- trigonal C5Ta4Yb2 (P-3m1): r²SCAN density 12.81 g/cm3, cohesive energy (E_coh) 7.29 eV atom⁻¹, total density of states (TDOS) at EF 0.597 per eV per atom
- Sc6Al4B9 (P-3m1): r²SCAN G-modulus 113 GPa, elastic modulus 268 GPa
- trigonal Cu15OTi4 (P-3), without spin polarization: r²SCAN formation enthalpy -0.24 eV atom⁻¹
- tetragonal As8O35SrV11 (P4): r2SCAN+U (remark: the magnetic order is undecided) maximum local magnetic moment 0.71 μB, saturation magnetic polarisation Js 0.02 T, energy by which FM order is favored over the best competing order -7 meV per magnetic atom